compound & space group & system & functional & result \\
\hline
rhombohedral graphite (C) & R-3m & +1% biaxial strain in the (0001) plane & GFN1-xTB (tight binding) & elastic strain energy 7.784 meV per atom; mean in-plane stress σ∥ (positive = tensile) 14.24 GPa \\
ScInN2 & P3m1, trigonal & biaxially strained by -1% in the (0001) plane & DFT-PBEsol & computed bandgap 1.45 eV \\
Hf2BO & R-3m & - & TPSS & mean density of states in a window of roughly ±0.2 eV centred on EF 0.303 states/eV per atom; avg. Fermi velocity vF 6.565 10⁵ m/s \\
Tl2MgZnH6 & Fm-3m, cubic & biaxially strained by +2.4% in the (110) plane & DFT (LDA) & average electron effective mass 0.25 m_0 \\